Within detailed balance with unit sticking on optB88-vdW//rev-vdW-DF2, adsorbed SiI3OC(CH3)(CHC(CH3)(O)) on NiSi(111) with Ni/Si termination (remark: the same calculation in rev-vdW-DF2 missed its lab check on binding energies; a lower, chelated state may have been missed) is found to have a log10(kd/s⁻¹) for desorption at 200 °C of -6.3, a log10(kd/s⁻¹) for desorption at 300 °C of -1.8 and a log10(kd/s⁻¹) for desorption at 400 °C of 1.4.